DFT results

bare TiN(100), N atom (bonded to 2 C and Hf, and to Ti of the surface; N-C 1.46 to 1.47 Å, N-Hf 2.20 Å, N-surface Ti 2.29 Å; one of 2 alike) of intact adsorbed Hf(NMe2)4, coverage 0.86 per nm²
functional: PBEsol ΔSCF on r2SCAN+rVV10 geometries
remark: its lab check passed, but had no case like this; the hole is probably overscreened in this small cell
BE(N 1s) relative to the Fermi edge with single-line experimental calibration: 399.22 eV
N 1s BE shift from the substrate signal: 1.79 eV

SiMe3F adsorbed on fluorinated monoclinic HfO2(-111), with 18.3 F per nm², molecular adsorption, coverage 0.76 nm⁻²
functional: r2SCAN+rVV10
remark: not checked against measurements; the surface is metastable, as it has a lower form; a bond of the surface opens
adsorption energy E_ads (negative = exothermic): -1.13 eV

gas-phase dissociation Si(nBu)F3 → SiF3 + nBu
functional: B2GP-PLYP-D3(BJ)//ωB97X-D3(BJ)
remark: not checked against measurements
bond dissociation energy at 0 K: 4.15 eV

H2S on the clean TiO2-terminated tetragonal SrTiO3(001) surface, molecular adsorption, coverage 0.83 nm⁻²
functional: r2SCAN+rVV10
remark: not checked against measurements; the real surface's reconstruction is left out
adsorption energy E_ads (negative = exothermic): -0.68 eV

amorphous 1:3:6 indium-gallium-zinc oxide, O atom (bonded to 1 Ga and 2 Zn; 3.83 Å from the defect) at interstitial H (charge -1; as a hydroxyl; nearest metals Zn at 2.4 Å, Zn at 2.4 Å, Zn at 2.6 Å, Zn at 2.7 Å and In at 2.7 Å)
functional: r2SCAN meta-GGA
remark: such values missed their lab check; a learned potential made the glass; it may ionize in a larger cell; metals trap two of the electrons, and in HSE06 such forms are almost never as stable as charge +1
¹⁷O quadrupolar coupling constant C_Q: 4.74 MHz
electric field gradient asymmetry parameter: 0.64

amorphous SiO2 film surface with an areal OH density of 4.1/nm², iodoethane adsorbed, simulation cell cross-section 1.45 nm²
functional: transition-state theory on HSE06-D3(BJ)//r2SCAN+rVV10
remark: not checked against measurements; one patch of a glass that a learned potential made; the slab has a lower form
Arrhenius activation energy for molecular desorption (250 °C): 0.77 eV
log10 k_des (k_des in s⁻¹) for desorption of the intact molecule at 150 °C: 7.0
log10 k_des (k_des in s⁻¹) for desorption of the intact molecule at 250 °C: 8.8
log10 k_des (k_des in s⁻¹) for desorption of the intact molecule at 350 °C: 10.0
log10 k_des (k_des in s⁻¹) for desorption of the intact molecule at 450 °C: 10.8

deprotonation of aqueous [Ti(OH)4(H2O)2] to give [TiO(OH)3]⁻, 2 H2O and H⁺
functional: ωB97M-V/C-PCM//B3LYP-D4 with no outer waters and a literature proton hydration energy
remark: the same calculation in ωB97M-V/SMD missed its lab check
dissociation constant (pKa, 25 °C): 3.5

the gas-phase dissociative electron attachment e⁻ + CNMe → CH2NC + H⁻, parent molecule: methyl isocyanide
functional: r2SCAN-D4//ωB97X-D3(BJ)
remark: not checked against measurements
Eth (thermochemical, 0 K): 3.07 eV

non-polar orthorhombic (Pbcn) Hf0.5Zr0.5O2 with C on 6.25% of the cation sites, stress-free, one quasi-random Hf15Zr15C2O64 cell
functional: HSE06 on r2SCAN+rVV10 geometries
remark: not checked against measurements
highest occupied energy level vs. that of the polar Pca2_1 polymorph, aligned on the anions: -0.06 eV
E_CBM − E_CBM(polar Pca21 phase), aligned at the anions: 0.29 eV

rutile TiO2 supercell (16 formula units) containing 1 oxygen vacancy and 2 Al substituting for Ti, lowest arrangement found, (101) film at 0% biaxial strain, space group Fmm2, the ideal rutile cell's axes, single domain at 0 K and fixed strain
functional: r2SCAN+rVV10 with PBEsol's Born charges and ε∞
remark: this method missed its lab check; functionals give different space groups; for one orientation of the dopants; the cell is polar, so this may be a frozen ferroelectric's response; undoped rutile TiO2 comes out much too soft
ΔD/(ε0 ΔE) normal to the film between E = ±1 MV/cm: 187
out-of-plane induced polarization at 1 MV/cm (stiffer sense): 16.01 μC cm⁻²
stored energy density at an out-of-plane field of 1 MV/cm in the stiffer direction: 5.69 J/cm³

a (101) superlattice of rutile TiO2 and SiO2, 1 and 1 cation planes in turn, stress-free, space group P21, the ideal rutile cell's axes
functional: DFT (PBEsol)
remark: not checked against measurements; undoped rutile TiO2 comes out much too soft
average polar shift of Ti in the a direction: 0.000 Å
site-averaged Ti polar displacement δb: 0.122 Å
mean Ti polar displacement ⟨uc⟩: 0.000 Å

a-InGaZnO4, O atom (bonded to 4 In; 3.18 Å from the defect) at an O vacancy holding one H (charge -1; as H on metal; the missing O was bonded to 1 In and 2 Zn; nearest metals Zn at 1.9 Å, In at 2.2 Å, Zn at 2.4 Å, Ga at 3.0 Å and Zn at 3.5 Å)
functional: LAK on r2SCAN geometries
remark: such values missed their lab check; a learned potential made the glass; metals trap two of the electrons, and in HSE06 such forms are almost never as stable as charge +1
¹⁷O quadrupolar coupling constant C_Q: 3.79 MHz

gaseous Sn(CF3), name: (trifluoromethyl)tin
functional: CCSD(T)//ωB97X-D3(BJ)
remark: not checked against measurements
ionization energy without geometry relaxation: 7.82 eV
AIE: 7.73 eV
vertical first electron affinity: 1.62 eV
EA_ad: 1.72 eV
anion vertical detachment energy: 1.79 eV

Si(100)-2×1 surface saturated with H–Si–Si–NH2 dimers, all oriented the same way within a row, adsorbed product of the step N-H* + HfCl4 → N-HfCl3* + HCl, at a coverage of 0.85/nm²
functional: r2SCAN on r2SCAN+rVV10 geometries
remark: the product may have lower forms
change in the vacuum energy level from the adsorbate-free to the adsorbate-covered surface: 0.84 eV

isolated F⁰–K⁰ atom pair, lowest-lying state found, unrestricted orbitals
functional: scalar-relativistic MP2
remark: unlike r2SCAN's
N↑ − N↓ at 0.4 Å separation: 2

the gas-phase ion-pair formation e⁻ + Zr(OtBu)2 → Zr(OtBu)⁺ + OtBu⁻ + e⁻
functional: PBE0-D3(BJ)//ωB97X-D3(BJ)
remark: not checked against measurements
Eth (thermochemical, 0 K): 8.95 eV

disilicon dinitride oxide (Cmc21, No. 36), Sn replacing Si (Sn_Si), charge -1, spin 1/2, about C1 symmetry, nucleus: Si with 1 O at 1.62 Å and 3 N at 1.72 to 1.75 Å, 3.02 Å from the atom with the most spin
functional: HSE06 hybrid DFT
remark: this charge is never the stable one
net unpaired spin inside the atomic Voronoi polyhedron: 0.004 electrons
PAW-sphere s spin population of the atom: -0.001 electrons
Np↑ − Np↓ in the atom's PAW sphere: -0.002 electrons
Nd↑ − Nd↓ in the atom's PAW sphere: -0.001 electrons

pristine Cu(111), reaction MoO2Cl2 → MoO2Cl* + Cl* at a full inhibitor layer of pyridine (bound by pyridine → C5H4N* + ½ H2; 4.7 per nm²), simulation cell cross-section 1.48 nm²
functional: r2SCAN+rVV10
remark: the inhibitors move aside, over an unknown barrier
Bader charge on the reacting Cu atom in the transition state: 0.13 e
Bader charge on the reacting Mo atom in the transition state: 2.23 e
Bader charge on the reacting Cl atom in the transition state: -0.59 e

amorphous In-Ga-Zn oxide (In:Ga:Zn = 2:1:1), Zn atom (bonded to 4 O; 2.62 Å from the defect) at interstitial H (charge -1; as H on metal; nearest metals Ga at 1.8 Å, In at 2.1 Å, Zn at 2.6 Å, Zn at 2.7 Å and In at 3.0 Å)
functional: r2SCAN meta-GGA
remark: not checked against measurements; a learned potential made the glass; usually not the lowest form at this charge; without the cell's charged background, about 0.2 eV higher per unit of positive charge; with the core hole its sign may differ
initial-state Zn 1s core-level binding energy shift relative to the Zn average in the defect-free film: -0.37 eV
Zn 1s BE shift (initial state only, same atom, defective minus pristine): 0.09 eV

GaEt3 adsorbed on bare α-Al2O3(0001), coverage 0.73 per nm², intact
functional: ωB97M-V//r2SCAN+rVV10
remark: not checked against measurements; at best metastable, as a reacted form is lower in r2SCAN+rVV10
adsorption energy E_ads (negative = exothermic): -2.24 eV

polar Pca2₁ phase of HfO2 with 3.12 cat.% Sn, zero stress, one Hf31SnO64 SQS supercell, coherent switching, oxygen moving across the cation planes, Pbcm pathway
functional: DFT-LDA
remark: the same calculation in r2SCAN+rVV10 missed its lab check; real films switch at far lower fields
Ec (intrinsic, max. path slope, forward): 18.0 MV/cm
backward intrinsic coercive field (maximum-slope estimate from the switching path): 18.0 MV/cm

c-boron arsenide, Ni in an interstitial position (Ni_i)
functional: HSE06 hybrid DFT
remark: a lower state may be missing; this method missed its lab check on levels
zero-phonon line for electron capture in charge state +1: 1.54 eV
structural relaxation energy after a defect of charge +1 captures an electron: 0.10 eV
mean energy of the phonons coupled to electron capture by a center of charge +1: 52 meV
lower bound on the Huang–Rhys factor S for electron capture in charge state +1: 1.9
classical barrier for nonradiative electron capture in the +1 charge state: 5.30 eV
PL band maximum ħω_max for radiative capture of a CBM electron in charge state +1: 1.44 eV

gas-phase reaction W(NEt2)6 + H2O → W(NEt2)5(OH) + HNEt2
functional: transition-state theory on PBE0-D3(BJ)
remark: not checked against measurements; the barrier from the reactants' complex may be much higher
lg(k′/s⁻¹) at 200 °C and 100 Pa coreactant partial pressure, pseudo-first-order: -24.4
lg(k′/s⁻¹) at 300 °C and 100 Pa coreactant partial pressure, pseudo-first-order: -19.8
lg(k′/s⁻¹) at 400 °C and 100 Pa coreactant partial pressure, pseudo-first-order: -16.6

an O vacancy with added NH near the interface of amorphous HfO2 on amorphous In2O3, 0.6 Å into the amorphous In2O3 from interface 1
functional: r2SCAN meta-GGA
remark: one site in one model; shallow levels aren't counted; the passivant doesn't stay bonded at the defect; includes a wider rearrangement of the stack
equilibrium trap charge state with EF at Ev of a-In2O3: 4 e
equilibrium charge state at EF = EC in a-In2O3: 0.00 e

the gas-phase reaction WCl4(NMe2)2 → WCl3(NMe2)2 + Cl
functional: a collision-limit estimate on r2SCAN-D4//PBE0-D3(BJ)
remark: not checked against measurements
log10 of the upper limit to the high-pressure-limit rate constant (s⁻¹) at 200 °C: -13.2
log10 of the upper limit to the high-pressure-limit rate constant (s⁻¹) at 300 °C: -7.9
log10 of the upper limit to the high-pressure-limit rate constant (s⁻¹) at 400 °C: -4.2

gaseous Cu(nacnac)(CO), name: carbonyl(N,N'-dimethyl-2,4-pentanediiminato)copper
functional: PBE0-D3(BJ)//ωB97X-D3(BJ)
remark: not checked against measurements
ionization energy without geometry relaxation: 6.72 eV
AIE: 6.62 eV

gas-phase reaction AsHCl2 → AsCl2 + H
functional: PBE0-D3(BJ)
bond-breaking enthalpy at 298 K: 263.6 kJ mol⁻¹
ΔrS(298 K, 1 bar): 112 J/(mol K)

CaMgPb (Pnma, No. 62), r2SCAN-optimized geometry with lattice parameters b < a < c
functional: HSE06 + Boltzmann transport with a constant mean free path
remark: not checked against measurements; its Fermi surface is small, so slight doping could change this greatly
three-axis-averaged transverse orbital Δρ/ρ(0) at Bℓ = 100 T nm (ℓ the mean free path): 5.4 %
three-axis-averaged transverse orbital Δρ/ρ(0) at Bℓ = 1000 T nm (ℓ the mean free path): 260 %
longitudinal orbital MR ratio [ρ(B) − ρ(0)]/ρ(0) at Bℓ = 100 T nm, three-axis mean: 0.92 %
longitudinal orbital MR ratio [ρ(B) − ρ(0)]/ρ(0) at Bℓ = 1000 T nm, three-axis mean: 15 %

bare RuAl (110) substrate, O atom (bonded to C, and to Ru of the surface; one of 3 alike) of intact adsorbed tricarbonyl(1,3-cyclohexadiene)ruthenium, at a coverage of 1.00/nm²
functional: PBEsol ΔSCF on r2SCAN+rVV10 geometries
remark: not checked against measurements
core-level O 1s binding-energy shift (relative to O bonded to C in gaseous Ru(chd)(CO)3, after adding the adsorbate-free surface's work function): -3.29 eV

isolated Al⁰–Sr⁰ atom pair, lowest-energy electronic solution found, vs. two non-interacting atoms
functional: scalar-relativistic MP2
remark: not checked against measurements
interaction energy ΔE_int at 2 Å: 4.344 eV
interaction energy ΔE_int at 2.2 Å: 2.322 eV
interaction energy ΔE_int at 2.4 Å: 1.116 eV
interaction energy ΔE_int at 2.6 Å: 0.457 eV
interaction energy ΔE_int at 2.8 Å: 0.183 eV

cerium-doped tetragonal-phase HfO2 (P42/nmc), doping level 6.25% of cation sites, +2% biaxial strain relative to the polar phase's (111) plane, lowest-energy orientation for this phase, one Hf30Ce2O64 SQS cell
functional: HSE06 on r2SCAN+rVV10 geometries
remark: not checked against measurements; the tetragonal cell is distorted, and is tetragonal only on average
highest occupied energy level vs. that of the ferroelectric Pca2_1 film, aligned on the anions: -0.06 eV
CBM relative to the polar Pca21 film's CBM, anion-aligned: 0.03 eV

amorphous Si3N4 with 4.3 F and 4.3 NH per nm², etch step (*N)SiF3 + H(g) → *NH + SiF3(g) (H• breaking the last Si-N back bond, from the N side; once the site has reacted with 2 HF), at a site with one Si that starts bonded to F at 1.57, F at 1.58, F at 1.58 and N at 1.67 Å, whose 1.67 Å bond breaks, 1.16 nm² cell
functional: r2SCAN+rVV10
remark: not checked against measurements; its edge-sharing tetrahedra may be unusually reactive; one patch of a glass that a learned potential made; one site of one small amorphous model; the surface is metastable, as it has a lower form
E_rxn (non-interacting products minus non-interacting reactants): 0.56 eV
ΔE (separated reactants → adsorbed products): -0.24 eV
desorption energy E_des of the volatile product: 0.81 eV